Simulation summary

A Ga atom (bonded to 3 N at 1.98 to 2.03 Å and 1 Ga at 2.62 Å; 1.8 Å from the defect's centre; 3.8 Å into the GaN from the interface) at an N vacancy (charge -1; 4.4 Å into the GaN from the interface) in a stack of GaN(11̄00)–SiO₂ interface structure was studied in r2SCAN ΔSCF on HSE06 geometries (remark: atoms' shifts narrowly missed their lab check; one small model of the interface), where its Ga 2p CLS vs. the same atom with the defect absent equals -0.95 eV.

an unbroken Si–O bond near the interface of nitrided SiO₂ on (001) silicon (0.9 Å into the amorphous SiO2 from interface 1, total charge 0, reaction: among the atoms of Si-O + H2O, a step that breaks O-H and forms Si-O and O-H) was studied in r2SCAN+rVV10 (remark: one path at one site in one model; the reactants have a lower arrangement; not checked against measurements), where its EIS − E(site⁰) − E(H₂O, gas) equals -0.34 eV.